First-principles data

r2SCAN predicts that Ca₂Pt₃Sn (space group R-3m, rhombohedral) has a unscreened plasma energy of free electrons of 5.06 eV, a least unscreened plasma energy over polarisations of 4.04 eV, a lowest plasmon of 10.89 eV, a plasmonic quality −ε1/ε2 at 633 nm of 0.66, a sunlight absorbed by an opaque piece of 34 % and a daylight through a 10 nm film of 32 %.
r²SCAN+U predicts that Sr₄CuFe₃O₁₂ (space group Im-3m, cubic) has a wavelength (dip in reflectance) of 610 nm and a reflectance (dip in reflectance) of 17 %.
r2SCAN gives gadolinium oxyselenide (Gd₂O₂Se) (space group P6₃/mmc, hexagonal) an electron density of states mass of 0.87 m_e, an effective density of conduction states at 300 K of 2e+19 per cm³, a distance to the next conduction band of its spin of 0.20 eV, a hole mass of 1.1 m_e, a hole density of states mass of 2.0 m_e and an effective density of valence states at 300 K of 7.3e+19 per cm³.
r2SCAN gives Y2CuSe (space group Cmcm) a reflectance (450 nm) of 26 %, a reflectance (550 nm) of 43 %, a reflectance (633 nm) of 54 % and a reflectance (650 nm) of 56 %.
r2SCAN gives Sr3Pd2Ag7 (space group R-3m) an energy of formation of -0.27 eV per atom.
r2SCAN predicts that Mg₃Ag₂Al₄ (space group C2/m, monoclinic) has a states at the Fermi level of 0.28 per eV per atom.
r²SCAN+rVV10 predicts that TaP₂Se₆ (space group R3, rhombohedral) has a plasma frequency of 1.44 eV, a rms Fermi velocity of 2.33 ×10⁵ m/s, a resistivity times mean free path of 57.4 ×10⁻¹⁶ Ω m², a lowest plasma frequency of 0.36 eV, a highest plasma frequency of 1.74 eV and a resistivity times mean free path along best axis of 39.3 ×10⁻¹⁶ Ω m².
r2SCAN predicts that Cu₂PdSi (space group Cmcm, orthorhombic) has an interband ε2 (3 eV) of 10 and an interband ε2 (5 eV) of 6.7.
r²SCAN+rVV10 predicts that K₂TaCl₄F₂ (space group C2/m, monoclinic) has a hole mass (along b) of 29 m_e and a hole mass (normal to the ab plane) of 30 m_e.
r²SCAN+rVV10 predicts that Na3Tm2ScTe6 (space group C2/m) has a hole mass (along a) of 0.33 m_e, a hole mass (along b) of 0.33 m_e and a hole mass (normal to the ab plane) of 2.7 m_e.
HSE06 predicts that Na4P2Se6 (space group C2/m) has a calculated least direct gap of 3.02 eV and a calculated band gap with spin-orbit coupling of 2.73 eV.
r²SCAN+rVV10 predicts that C₈H₈EuNO₉ (space group P-1, triclinic) has an electron density of states mass of 12 m_e, an effective density of conduction states at 300 K of 1e+21 per cm³, a distance to the next conduction band of its spin of 0.02 eV, a distance to the conduction bottom of the other spin of 2.88 eV, a hole mass of 20 m_e and a hole density of states mass of 7.8 m_e.